## tetragonal IrRe3 in I4/mmm, #139, +2% biaxial strain parallel to (001), zero out-of-plane strain
GGA-PBE results
density of states within about 0.2 eV of the Fermi energy: 0.807 states/eV per atom
average band velocity magnitude at EF: 5.371 10⁵ m/s
strain energy: 29.33 meV per atom
avg. in-plane stress (+ = tension): 15.03 GPa